First-principles data

According to PBEsol, a (100) film of LuZnSn2 (about 8 Å thick, with Sc for the outermost Lu) has a WF of 4.14 eV.
According to PBEsol, a thin (110)-oriented layer of Au1 Ca1 Pt1 Sr1 (about 8 Å thick, with Pd for the outermost Au) (remark: doubtful: the k-mesh, or the interpolation on it, may be too coarse) has a WF of 2.97 eV.
At the HISS level, the (100) facet of Si1 Ta1 Zr1 (P4/nmm, tetragonal) (5.7 Å film) shows a WF of 4.08 eV.
At the PBEsol level, the (100) facet of Au13 Cu2 (P$\bar{1}$, triclinic) (9.9 Å film) shows a WF of 5.10 eV.
At the r2SCAN level, the (11$\bar{2}$0) facet of Al1 Cu1 Mo2 Ru4 (R$\bar{3}$m, rhombohedral) (6.4 Å film) shows a WF of 4.80 eV.
According to HSE12s, a (100) film of Ti2NbC (about 10 Å thick (on the ordered crystal's own axes), with Cr for the outermost Ti) (remark: doubtful) has a WF of 4.31 eV.
At the optB88-vdW level, the (110) surface of YIrGe (Pnma) (7.2 Å film) shows a WF of 3.58 eV.
According to PBEsol, the (001) facet of C3 Fe1 La3 (Cmcm, orthorhombic) (8.2 Å film) has a WF of 2.87 eV.